Calculated properties

| compound | space group | case | method | remark | result |
|---|---|---|---|---|---|
| cubic CuPdNiGa | F-43m, no. 216 | P = 2.5 GPa | DFT-PBE | - | density of states within about 0.2 eV of the Fermi level 0.537 states/eV per atom; mean Fermi velocity 5.569 10⁵ m/s |
| tetragonal GePb3 | P-4m2, no. 115 | - | DFT-PBEsol | - | density of states within about 0.2 eV of the Fermi level 0.321 states/eV per atom; mean Fermi velocity 6.020 10⁵ m/s |
| rock-salt SnAs | Fm-3m | +2.4% shear strain between [110] and [001] | DFT-PBE | doubtful | density of states within about 0.2 eV of the Fermi level 0.349 states/eV per atom |
| CuO | - | sheet, on the lattice of SnO | DFT (LDA) | doubtful: it relaxed to a cell whose proportions differ from the given one's by over 8% | density of states within about 0.2 eV of the Fermi level 1.374 states/eV per atom |
| nickeline (NiAs) | P63/mmc, no. 194 | - | AM05 | - | density of states within about 0.2 eV of the Fermi level 0.561 states/eV per atom; mean Fermi velocity 5.442 10⁵ m/s |
| rhombohedral RuNi | R-3m, no. 166 | - | PW91 | - | density of states within about 0.2 eV of the Fermi level 1.279 states/eV per atom; mean Fermi velocity 3.804 10⁵ m/s |
| CSi3 | P3m1 | - | GFN1-xTB (tight binding) | - | density of states within about 0.2 eV of the Fermi level 0.046 states/eV per atom |
| tetragonal TiVO4 | I-4m2, no. 119 | +2% (110) biaxial strain | PBEsol+U | - | density of states within about 0.2 eV of the Fermi level 0.556 states/eV per atom; spin polarisation near the Fermi level 100 %; largest spin moment on one atom 1.123 μB |
| TaWN2 | Pmm2 | -3% biaxial strain in the (100) plane | rev-vdW-DF2 | - | density of states within about 0.2 eV of the Fermi level 0.395 states/eV per atom; mean Fermi velocity 5.561 10⁵ m/s; energy relative to the unstrained cell 48.25 meV/atom; mean in-plane stress, positive in tension -25.95 GPa |
| cubic Co3LaB | Pm-3m, no. 221 | - | DFT (LDA) | - | density of states within about 0.2 eV of the Fermi level 0.731 states/eV per atom; spin polarisation near the Fermi level -45.79 %; largest spin moment on one atom 0.259 μB |
| tetragonal Nb3Mo3C4 | P4mm, no. 99 | - | DFT (LDA) | - | density of states within about 0.2 eV of the Fermi level 0.488 states/eV per atom |
| monoclinic AgCd2FeTe4 | Cm, no. 8 | +3% (001) biaxial strain | DFT-PBE | - | density of states within about 0.2 eV of the Fermi level 0.569 states/eV per atom; spin polarisation near the Fermi level -30.61 %; largest spin moment on one atom 3.266 μB; energy relative to the unstrained cell 7.563 meV/atom; mean in-plane stress, positive in tension 1.272 GPa |